compound; system; method; remark; ionization potential of the positively poled surface [eV]; ionization energy of the negative polar surface [eV]; depth of the conduction band minimum below the vacuum level of the positive polar face [eV]; electron affinity χ of the negatively poled surface [eV]; calculated bandgap (counting any surface states) [eV]
isolated slab with 6 metal-atom layers built from bulk ferroelectric Pca21 HfO2 in the (001) orientation; polar axis ∥ c, biaxial strain ε = -1.5%, 1 × (OH⁻ on the +P face, H⁺ on the −P face) added per 25 Å² surface cell; HSE06 on r²SCAN+rVV10 geometries; "not checked against measurements; sensitive to the arrangement of H; the k-mesh can miss a band edge"; 7.13; 7.41; 2.23; 2.51; 4.90